{"compound": "Nb2CAs MAX phase", "method": "DFT-r2SCAN", "density [g/cm³]": 7.88, "energy relative to competing phases [meV per atom]": -6, "cohesive energy (E_coh) [eV per atom]": 6.59, "density of states at the Fermi level [per eV per atom]": 0.33, "experiment": "density = 8.025 g/cm³ (theoretical density from lattice parameters)"}
{"compound": "Aurivillius-phase CaBi2Ta2O9", "space_group": "Cmc21", "method": "r2SCAN+rVV10", "density [g/cm³]": 8.73, "energy relative to competing phases [meV per atom]": -31, "cohesive energy (E_coh) [eV per atom]": 6.21}
{"compound": "TlY3N2", "space_group": "P63/mmc", "method": "DFT-r2SCAN", "density [g/cm³]": 7.29, "energy relative to competing phases [meV per atom]": 24, "cohesive energy (E_coh) [eV per atom]": 5.45, "density of states at the Fermi level [per eV per atom]": 0.30}
{"compound": "NbSn2", "space_group": "P6222", "method": "DFT-r2SCAN", "density [g/cm³]": 8.82, "energy relative to competing phases [meV per atom]": 35, "cohesive energy (E_coh) [eV per atom]": 4.36, "density of states at the Fermi level [per eV per atom]": 0.68, "experiment": "NbSn2 (Fddd): density = 8.08 g/cm³"}
{"compound": "In17Al6O33(BO3)", "space_group": "P1", "method": "DFT-r2SCAN", "density [g/cm³]": 6.38, "energy relative to competing phases [meV per atom]": 86, "cohesive energy (E_coh) [eV per atom]": 5.00}
{"compound": "MgSc2S4", "space_group": "Fd-3m", "method": "DFT-r2SCAN", "density [g/cm³]": 2.66, "energy relative to competing phases [meV per atom]": -14, "cohesive energy (E_coh) [eV per atom]": 5.15}
{"compound": "chalcopyrite CdSnP2", "space_group": "I-42d", "method": "r2SCAN+rVV10", "density [g/cm³]": 4.82, "energy relative to competing phases [meV per atom]": -31, "cohesive energy (E_coh) [eV per atom]": 3.14, "experiment": "density = 4.86 g/cm³ (chalcopyrite, from lattice constants)"}
{"compound": "Ce5CO4", "space_group": "I4/m", "method": "DFT-r2SCAN", "density [g/cm³]": 7.93, "energy relative to competing phases [meV per atom]": 1, "cohesive energy (E_coh) [eV per atom]": 6.47, "density of states at the Fermi level [per eV per atom]": 0.83}
{"compound": "Ga4SnO8", "space_group": "C2/m", "method": "DFT-r2SCAN", "density [g/cm³]": 5.81, "energy relative to competing phases [meV per atom]": 10, "cohesive energy (E_coh) [eV per atom]": 4.90}
{"compound": "ScMg3Au2", "space_group": "Pmc21", "method": "DFT-r2SCAN", "density [g/cm³]": 7.18, "energy relative to competing phases [meV per atom]": 10, "cohesive energy (E_coh) [eV per atom]": 3.24, "density of states at the Fermi level [per eV per atom]": 0.51}
{"compound": "MgCd15O16", "space_group": "Im-3m", "method": "DFT-HSE06", "density [g/cm³]": 7.96, "energy relative to competing phases [meV per atom]": 16}
{"compound": "Nb48BeSi15", "space_group": "P1", "method": "DFT-r2SCAN", "density [g/cm³]": 7.49, "energy relative to competing phases [meV per atom]": 22, "cohesive energy (E_coh) [eV per atom]": 6.43, "density of states at the Fermi level [per eV per atom]": 0.60}
{"compound": "monoclinic AlNbO4", "space_group": "C2/m", "method": "DFT-r2SCAN", "density [g/cm³]": 4.33, "energy relative to competing phases [meV per atom]": -27, "cohesive energy (E_coh) [eV per atom]": 6.64}
{"compound": "Sc3Hf5N8", "space_group": "R-3m", "method": "DFT-r2SCAN", "density [g/cm³]": 10.30, "energy relative to competing phases [meV per atom]": 1, "cohesive energy (E_coh) [eV per atom]": 7.20, "density of states at the Fermi level [per eV per atom]": 0.23}
{"compound": "alpha-SrSiO3", "method": "r2SCAN+rVV10", "density [g/cm³]": 3.69, "energy relative to competing phases [meV per atom]": -46, "cohesive energy (E_coh) [eV per atom]": 6.35, "experiment": "density = 3.65 g/cm³ (monoclinic)"}
{"compound": "Fe4Ir", "space_group": "I4/m", "method": "DFT-r2SCAN", "density [g/cm³]": 11.08, "energy relative to competing phases [meV per atom]": 5, "density of states at the Fermi level [per eV per atom]": 0.44}
{"compound": "Sr2Te", "space_group": "R-3m", "method": "vdW-DF3-opt2", "density [g/cm³]": 3.83, "energy relative to competing phases [meV per atom]": 121, "density of states at the Fermi level [per eV per atom]": 0.46}
{"compound": "La16ReO16Se3S8", "space_group": "Cm", "method": "DFT-r2SCAN", "density [g/cm³]": 5.72, "energy relative to competing phases [meV per atom]": 166, "cohesive energy (E_coh) [eV per atom]": 6.36}
{"compound": "Ca35PdN12Te18", "space_group": "P1", "method": "DFT-r2SCAN", "density [g/cm³]": 4.04, "energy relative to competing phases [meV per atom]": 33, "cohesive energy (E_coh) [eV per atom]": 4.15}
{"compound": "Ho10AsTe11", "space_group": "P-1", "system": "spin-restricted", "method": "r2SCAN+rVV10", "density [g/cm³]": 7.90, "density of states at the Fermi level [per eV per atom]": 0.324}
{"compound": "Li2Fe2W3O12", "space_group": "Pbcn", "method": "DFT-r2SCAN", "density [g/cm³]": 5.04, "energy relative to competing phases [meV per atom]": 49, "cohesive energy (E_coh) [eV per atom]": 5.85}
{"compound": "CdZn4S5", "space_group": "P3m1", "method": "DFT-r2SCAN", "density [g/cm³]": 4.29, "energy relative to competing phases [meV per atom]": 23, "cohesive energy (E_coh) [eV per atom]": 3.10}
{"compound": "TlHg4Se5", "space_group": "R3m", "method": "DFT-r2SCAN", "density [g/cm³]": 7.55, "energy relative to competing phases [meV per atom]": 60, "cohesive energy (E_coh) [eV per atom]": 1.88, "density of states at the Fermi level [per eV per atom]": 0.33}
{"compound": "1T-SnSe2", "method": "vdW-DF-cx", "density [g/cm³]": 5.96, "energy relative to competing phases [meV per atom]": -24, "experiment": "density = 6.01 g/cm³ (trigonal)"}